{"compound": "Y₈SbB₁₈", "space_group": "#160", "system": "mid pair", "method": "HSE06", "remark": "doubtful: it includes the strain energy of another functional's geometry", "interaction energy of the pair (negative for attraction) [eV]": 0.608}
{"compound": "Ti5TaSb2", "space_group": "P-4m2", "system": "neutral Ta-on-Ti antisite (site 1 of 2), 32-atom cell, from the pure elements", "method": "HSE06", "remark": "doubtful: it includes the strain energy of another functional's geometry", "formation energy [eV]": 0.37}
{"compound": "RuCuAl₂", "space_group": "#225", "system": "(110)-oriented surface, 6.3 Å thick film", "method": "rev-vdW-DF2", "density of states within about 0.2 eV of the Fermi level [states/eV per atom]": 0.446}
{"compound": "Sc₃AsTe", "space_group": "#11", "system": "(010)-oriented surface, 7.9 Å thick film", "method": "r2SCAN+rVV10", "work function [eV]": 3.59}